DFT results

| compound | space group | case | functional | result |
|---|---|---|---|---|
| Al2MgON2HF | P-3m1 | - | r2SCAN+rVV10 | bulk modulus 67 GPa |
| Cu2Zr2As3 | R-3m | (01-15)-oriented surface | r2SCAN | work function 4.20 eV |
| In3SbS6 | P2_1/m | - | HSE06 | calculated least direct gap 2.31 eV; calculated band gap with spin-orbit coupling 2.23 eV |
| CrLaSrGeO6 | F-43m | - | HSE06 | calculated band gap 3.65 eV |
| AlGa3Mo | R-3m | - | r2SCAN+rVV10 | volume 19.8 Å³ per atom |
| MnO2 | I4/m | - | r2SCAN+U, with faces that a learned potential relaxed and DFT didn't | formation energy of a 5 nm particle, from slabs that a learned potential relaxed and DFT didn't -1.723 eV per atom |
| Ti20Li9N30 | C2/m | (010)-oriented surface | the study of adsorption in HSE06+D4 (starting from r2SCAN's structures) | adsorption energy of Cl by HSE06+D4 -3.16 eV |
| GaZr2CS2 | P-3m1 | - | r2SCAN | bulk modulus 77 GPa |
| In2Mg3Te4 | P-3m1 | - | r2SCAN+rVV10 | magnetic moment 0.00 μB per atom |
| Al2IrV3 | P6/mmm | (10-10)-oriented surface | PBEsol | surface energy 2.56 J/m² |
| Sn2Ga7Sc23O48 | P1 | - | HSE06 | magnetic moment 0.00 μB per atom |
| ZnAgSc2 | P4/mmm | (110)-oriented surface | r2SCAN | surface energy 1.37 J/m² |